compound; space group; system; functional; volume [Å³/atom]
HfZr2SiO8; Amm2; -; r²SCAN; 10.8
Co3NiSi4; P21, monoclinic; biaxially strained by +4.5% in the (100) plane; PET-OMat-S (machine-learned potential); 11.6